Simulation summary

Compound; Symmetry; Method; Formation energy [eV per atom]
Ge1 Hf1 O8 Si1 Ti1; I4̄m2; GGA-PBEsol; -2.8